DFT results

| Formula | System | Method | Remark | Result |
|---|---|---|---|---|
| subsurface F_i in Rh(110) | 1.6 × 10¹⁴ F atoms/cm², most stable position in the 2.15–4.3 Å depth range | rev-vdW-DF2 | this method missed its lab check on pure metals | F absorption energy relative to gas-phase HF − ½ H2 (negative = exothermic) 5.29 eV; relative energy (on-surface fluorine taken as zero) 5.55 eV |
| tetragonal MoSi2(110) (Mo/Si-terminated) with B in a subsurface interstitial site | areal boron concentration 1.9 nm⁻², lowest-energy configuration with the atom in the first 2.15 Å below the surface | BEEF-vdW on rescaled rev-vdW-DF2 geometries | the same calculation in rev-vdW-DF2 missed its lab check on pure metals; metastable, as a structure with a displaced host atom lies lower | absorption energy of B relative to BH3(g) − 3/2 H2(g) (negative = exothermic) -0.14 eV; relative energy (on-surface boron taken as zero) 0.07 eV |
| atomic sulfur occupying a subsurface interstice of aluminum/cobalt-terminated CoAl(110) | 1.5 × 10¹⁴ S atoms/cm², most stable position in the 2.15–4.3 Å depth range | BEEF-vdW on rescaled rev-vdW-DF2 geometries | the same calculation in rev-vdW-DF2 missed its lab check on pure metals; magnetic, but relaxed without spin; metastable, as a structure with a displaced host atom lies lower | S absorption energy relative to H2S(g) − H2(g) (negative if exothermic) 4.61 eV; relative energy (on-surface sulfur taken as zero) 6.50 eV |
| subsurface interstitial F under the Si/Ti-terminated Ti5Si3(0001) surface | 2.1 F atoms/nm², most stable site 2.15 to 4.3 Å deep | rev-vdW-DF2 | this method missed its lab check on pure metals | F absorption energy relative to gas-phase HF − ½ H2 (negative = exothermic) -1.48 eV |